Computed values

Au (space group Fm-3m), +2.4% uniaxial strain along [110], other dimensions held | HSEsol | N(E) within ~0.2 eV of EF: 0.235 states/eV per atom | mean Fermi speed: 16.37 10⁵ m/s